Computed values

Calculations on a zero-bias junction of FE Hf0.5Zr0.5O2(001) (Pca2_1) with O-terminated RuO2(100) on both sides (8 cation planes thick, ordered alloy, rutile RuO2 strained to fit the film, abrupt single-domain model, polarization counted from cubic fluorite, with 1/2 O added and 1/2 H added for each outermost cation at its top interface, polarized away from the top interface) with RPBE on r²SCAN+rVV10 geometries (remark: not checked against measurements; an energy is sensitive to spin; the film became distorted at an interface; the reference film became distorted at an interface; includes any change in the interface's reconstruction) yield an uncorrected OH incorporation energy at the interface, relative to the stoichiometric interface and to O2 and H2 at 0 K of -0.13 eV per OH added.
With PBEsol on r²SCAN+rVV10 geometries, we obtain for the short-circuited W(110)/Pca2_1-HfO2(001)/W(110) heterostructure (8 cation planes thick, bcc W strained to fit the film, abrupt single-domain model, polarization counted from cubic fluorite, with 1/2 O added and 1/2 H added for each outermost cation at its top interface, polarized toward the top interface) (remark: not checked against measurements; includes any change in the interface's reconstruction) an uncorrected OH incorporation energy at the interface, relative to the stoichiometric interface and to O2 and H2 at 0 K of -4.35 eV per OH added.